With SCAN+rVV10, we obtain for the MoIr (110) surface in P4/mmm, No. 123 (5.8 Å film) a work function Φ of 4.83 eV.